Si–C bond breaking by HF molecules in aqueous solution for SiF3–C6H5, a cluster model of an unexposed or plasma-treated low-k dielectric film, associative attack at 1 molar etchant, with 3 more water molecules included explicitly | ωB97M-V/C-PCM//B3LYP-D4 (remark: this method missed its lab check) | G(reactant complex) − G(separated reactants) at 25 °C: 31.1 kJ/mol | ΔG at 25 °C from the separated reactants to the first transition state (Si–F bond formation with hydrogen transfer): 41.0 kJ/mol | ΔG of the adduct intermediate with respect to the separate reactants at 25 °C: 24.6 kJ/mol | TS2 free energy relative to the reactants at infinite separation (Si-C breaking, transfer of 2 H, T = 25 °C): 119.6 kJ/mol | ΔG(separated reactants → product complex) at 25 °C: -78.5 kJ/mol
Ge–N bond scission in GeF3-NHGe(OH)3 (oxidized Ge nitride surface cluster) by aqueous H2O2 with retention of the O–O bond, associative attack at 1 molar etchant, with 3 more water molecules included explicitly | ωB97M-V/C-PCM//B3LYP-D4 (remark: this method missed its lab check) | G(reactant complex) − G(separated reactants) at 25 °C: 27.9 kJ/mol | Gibbs free energy of the first transition state (Ge-O bond formation) relative to the separated reactants at 25 °C: 40.2 kJ/mol | relative Gibbs energy of intermediate 1 (adduct, 25 °C, separated reactants = 0): 12.8 kJ/mol | Gibbs energy ΔG of the 2nd intermediate (addition complex) relative to the infinitely separated reactants at 25 °C: 9.6 kJ/mol | G_rel of the 3rd TS (2 H transfers, T = 25 °C, separated reactants as reference): 18.6 kJ/mol | Gibbs energy ΔG at 25 °C of the third intermediate (an adduct) referenced to infinitely separated reactants: -14.0 kJ/mol
aqueous cleavage of the Si-B bond of SiH2(OH)-BH3⁻ (a cluster model of boron-doped silicon) by water (helped by NH3), direct mechanism with no adduct intermediate, 3 additional explicit waters, etchant concentration 1 mol/L | ωB97M-V/C-PCM//B3LYP-D4 (remark: this method missed its lab check) | G(reactant complex) − G(separated reactants) at 25 °C: 22.1 kJ/mol | G(TS1) − G(separated reactants), 2 H transfers, 25 °C: 146.9 kJ/mol | free energy ΔG_int at 25 °C of the reaction intermediate prior to bond scission relative to the free reactants: 52.9 kJ/mol | Gibbs energy of the second transition state relative to the separated reactants (Si-O forms, Si-B breaks and 2 H transfers, 25 °C): 60.6 kJ/mol | ΔG(separated reactants → product complex) at 25 °C: -68.6 kJ/mol
Si–N bond scission in SiF3-N(CH3)2, a molecular model of SiCN, via acidic hydrolysis with H3O⁺ in water, associative attack at 1 molar etchant, with 3 more water molecules included explicitly | LC-ωPBE-D3(BJ)/SMD//B3LYP-D4 (remark: this method missed its lab check) | G(reactant complex) − G(separated reactants) at 25 °C: 40.8 kJ/mol | ΔG at 25 °C from the separated reactants to the first transition state (Si–O bond formation with hydrogen transfer): 52.9 kJ/mol | ΔG of the adduct intermediate with respect to the separate reactants at 25 °C: -36.6 kJ/mol | Gibbs free energy of TS2 (Si–N bond cleavage with H transfer) relative to the separated reactants at 25 °C: 17.5 kJ/mol | ΔG(separated reactants → product complex) at 25 °C: -86.8 kJ/mol
the aqueous cleavage of the Ge-H bond of Ge(GeH3)(SiH3)2-H (a cluster model of SiGe) by water, 3 further explicit waters, in pure water, direct path with no adduct | PBE0-D3(BJ)/SMD//B3LYP-D4 (remark: this method missed its lab check) | G(reactant complex) − G(separated reactants) at 25 °C: 20.0 kJ/mol | transition-state Gibbs energy with respect to the separated reactants at 25 °C (Ge-O bond forming, Ge-H bond breaking, hydrogen transfer): 184.1 kJ/mol | ΔG(separated reactants → product complex) at 25 °C: 32.9 kJ/mol
reaction in which Br2 in water oxidizes the aluminum–arsenic bond of the AlAs model cluster Al(OH)2(H2O)-AsH2, 1 M etchant, +3 explicit H2O, multi-step oxidation | PBE0-D3(BJ)/SMD//B3LYP-D4 (remark: this method missed its lab check; includes the metal's uptake of water; the metal may hold too few waters) | G(reactant complex) − G(separated reactants) at 25 °C: -3.6 kJ/mol | relative Gibbs free energy of INT1 vs. separated reactants (bond intact, oxidant split, no new non-water group on the metal, 25 °C): -205.3 kJ/mol | relative free energy of the second intermediate (reference: separated reactants), bond not yet broken, oxidant already split, no new ligand apart from water on the metal, 25 °C: -207.0 kJ/mol | G(TS3, Al-As breaking) − ΣG(isolated reactants) at 25 °C: -206.4 kJ/mol | ΔG(separated reactants → product complex) at 25 °C: -278.9 kJ/mol
Sn(OH)3-OSn(OH)2CH3 cluster (model of a Sn-oxo resist) undergoing Sn-O bond cleavage by HF2⁻ in aqueous solution, 3 added explicit waters, c(etchant) = 1 mol/L, via initial addition of the new group to the metal | LC-ωPBE-D3(BJ)/SMD//B3LYP-D4 (remark: this method missed its lab check; includes the metal's uptake of water; the metal may hold too few waters; forms with a further bridge, which can be much lower, were left out) | G(reactant complex) − G(separated reactants) at 25 °C: -31.1 kJ/mol | Gibbs free energy of the first transition state (Sn-F bond formation) relative to the separated reactants at 25 °C: -10.2 kJ/mol | ΔG(INT1) at 25 °C relative to separated reactants (scissile bond intact, incoming non-water ligand coordinated to the metal): -70.7 kJ/mol | Gibbs free energy of TS2 (Sn–F bond formation) relative to the separated reactants at 25 °C: -30.3 kJ/mol | Gibbs free energy change at 25 °C from the separated reactants to the second intermediate, with the bond intact and a new non-water ligand on the metal center: -90.5 kJ/mol | G(TS3, Sn-O breaking) − ΣG(isolated reactants) at 25 °C: -43.3 kJ/mol
the aqueous cleavage of the Ge-Si bond of Ge(SiH3)2(OH)-SiH3 (a cluster model of SiGe) by F⁻ with NH4⁺, 3 further explicit waters, etchant at 1 mol/L, its parts already together, direct path with no adduct | LC-ωPBE-D3(BJ)/SMD//B3LYP-D4 (remark: this method missed its lab check) | G(reactant complex) − G(separated reactants) at 25 °C: 24.8 kJ/mol | ΔG(separated reactants → intermediate) at 25 °C, with the bond cleaved and a new substituent on the central atom: 150.6 kJ/mol | ΔG of TS2 vs. separated reactants (H transfer, 25 °C): 150.0 kJ/mol | ΔG(separated reactants → product complex) at 25 °C: 34.3 kJ/mol